| compound | symmetry | case | method | electron work function [eV] |
|---|---|---|---|---|
| Ni$_{3}$Ru$_{5}$ | P3m1 | (11-20) facet, thickness t = 6.6 Å | GGA-PBEsol | 4.60 |
| Cu2Al3 | P-3m1 | (11-20) surface, 4.1 Å film | r²SCAN | 4.51 |
| Ru$_{5}$ZrSc$_{4}$ | P4/mmm | (1 1 0) facet, thickness t = 9.0 Å | GGA-PBEsol | 4.12 |
| AlAgZr | Cmcm | (0 1 0) facet, thickness t = 8.0 Å | r²SCAN | 4.45 |